crystal, space group, method, interband ε2 averaged over 800–2500 nm
Fe2P, P-62m, r2SCAN, 36
MgV3Ru4, No. 123, r2SCAN, 39
ScIr5Ga4, No. 123, r2SCAN, 27
ScZrCu6, No. 25, r2SCAN, 34
Y5IrTe4, I4/mmm, r2SCAN+rVV10, 12
CsBiN, No. 12, r2SCAN+rVV10, 12
Pt3Ga2S2, No. 166, r2SCAN, 31
Mg2AgGaAl, No. 11, r2SCAN, 41
Zr6AgAs2, P-62m, r2SCAN, 31
Ti3Mn2Fe, P4/mmm, r2SCAN, 35
YRuRhGe2, No. 119, r2SCAN, 18
Pd5Zn2As, No. 55, r2SCAN, 47
Ca2NiAl4Ge2, I4/mmm, r2SCAN, 12
Sc2Zr5In, Amm2, r2SCAN, 50
TiNbMnRu, No. 99, r2SCAN, 25
CaSnSb, No. 129, r2SCAN+rVV10, 7.9
La4Ru2Zn3, No. 12, r2SCAN, 32
Sr3Si4, Immm, r2SCAN, 17
Pt3AuAs8, No. 148, r2SCAN, 9.6
ordered W0.5Mo0.5, No. 67, r2SCAN, 20
TiNi2Ga2, No. 59, r2SCAN, 31
Ti2PS2, No. 166, r2SCAN+rVV10, 18
Y4PtSn8, No. 25, r2SCAN, 37
CaLa2HfAs4, No. 10, r2SCAN+rVV10, 10